Simulation summary

Compound, System, Method, Remark, BE(Cl 2p3/2) relative to E_vac of the surface prior to adsorption (single-line experimental calibration) [eV]
hydroxylated monoclinic ZrO2 (-111) facet with 4.5 μ-OH groups per nm², "Cl atom (in Cl3Ti; bonded to Ti) of the adsorbed product of the step O-H* + TiCl4 → O-TiCl3* + HCl, surface coverage 0.75 nm⁻²", r²SCAN ΔSCF on r²SCAN+rVV10 geometries, "its lab check passed, but had no case like this; the product may have lower forms", 202.73